DFT results

AuRbSe (space group Cmcm) | r2SCAN+rVV10 | shear modulus: 8 GPa | Young's modulus: 21 GPa
BiPtSe (space group P213) | r²SCAN | shear modulus: 36 GPa | Young's modulus: 96 GPa
ZnBeO2 (space group Pna21) | r2SCAN+rVV10 | shear modulus: 88 GPa | Young's modulus: 227 GPa
Cd3In3Y2 (space group Pmmm) | r²SCAN | shear modulus: 37 GPa | Young's modulus: 94 GPa
TaTe4Zr (space group P-3m1) | r2SCAN+D4 | shear modulus: 20 GPa | Young's modulus: 49 GPa
CuGaHg2Se4 (space group I-42m) | r²SCAN | shear modulus: 20 GPa | Young's modulus: 54 GPa
AuCd2 (space group Fm-3m) | r²SCAN | shear modulus: 6 GPa | Young's modulus: 17 GPa
PSe3Zr3 (space group P21/m) | r²SCAN | shear modulus: 47 GPa | Young's modulus: 116 GPa
NdPd4As2 (space group P42/mnm) | r²SCAN | shear modulus: 43 GPa | Young's modulus: 118 GPa
F8K2Mn (space group Pnma) | r2SCAN+rVV10 | shear modulus: 14 GPa | Young's modulus: 37 GPa
Rh7Ru5 (space group Cmmm) | r²SCAN | shear modulus: 192 GPa | Young's modulus: 477 GPa
ScMg2Al (space group Pmmm) | r²SCAN | shear modulus: 34 GPa | Young's modulus: 85 GPa
BaCuO4 (space group P-1) | r2SCAN+U | shear modulus: 17 GPa | Young's modulus: 46 GPa
In2S7Sn3 (space group P21/m) | r²SCAN | shear modulus: 24 GPa | Young's modulus: 59 GPa
spinel MgMn2O4 (space group I41/amd) | r2SCAN+U | shear modulus: 61 GPa | Young's modulus: 161 GPa
BeSnSb2 (space group I-42d) | r2SCAN+rVV10 | shear modulus: 35 GPa | Young's modulus: 86 GPa
CoHf5Sb2 (space group I4/mcm) | r²SCAN | shear modulus: 57 GPa | Young's modulus: 148 GPa
F6IrMg (space group R-3) | r²SCAN | shear modulus: 29 GPa | Young's modulus: 66 GPa
Bi5La9O5 (space group P4/n) | r2SCAN+rVV10 | shear modulus: 33 GPa | Young's modulus: 85 GPa
S2Sb (space group C2/m) | r2SCAN+D4 | shear modulus: 16 GPa | Young's modulus: 40 GPa
FeGe2Hf2 (space group C2/m) | r²SCAN | shear modulus: 80 GPa | Young's modulus: 203 GPa
NiRh2O4 (space group I41md) | r2SCAN+U | shear modulus: 51 GPa | Young's modulus: 140 GPa
zincblende GeSi | r²SCAN | shear modulus: 64 GPa | Young's modulus: 153 GPa
RbFeTi3O8 (space group Cm) | r2SCAN+U | shear modulus: 53 GPa | Young's modulus: 142 GPa
Co9Cu3O16 (space group C222) | r2SCAN+U | shear modulus: 86 GPa | Young's modulus: 227 GPa
GaAl35As36 (space group P-3m1) | r²SCAN | shear modulus: 42 GPa | Young's modulus: 110 GPa
GeRh2Zn (space group Fm-3m) | r²SCAN | shear modulus: 66 GPa | Young's modulus: 180 GPa
AgZnB4C16N16 (space group C2/m) | r2SCAN+rVV10 | shear modulus: 7 GPa | Young's modulus: 20 GPa
Na2O7Ti3 (space group P21/m) | r2SCAN+rVV10 | shear modulus: 47 GPa | Young's modulus: 124 GPa
LaMg2Sb2 (space group P-3m1) | r2SCAN+rVV10 | shear modulus: 28 GPa | Young's modulus: 72 GPa
Bi4Pt2Rh (space group C2/m) | r²SCAN | shear modulus: 35 GPa | Young's modulus: 92 GPa
CoCr4NiS8 (space group F-43m) | r²SCAN | shear modulus: 41 GPa | Young's modulus: 106 GPa